According to HISS, the W_Hf substitutional defect near the interface of amorphous HfO$_{2}$ on 1L WSe$_{2}$ (5.9 Å from interface 1 in a-HfO$_{2}$, coordinated by 7 O) (remark: one site in one model; shallow levels aren't counted) has a ground-state charge for an electron chemical potential at the VBM of monolayer WSe$_{2}$ of 2 e and a ground-state defect charge q with ε$_{F}$ at the monolayer WSe$_{2}$ conduction-band minimum of 0.00 e.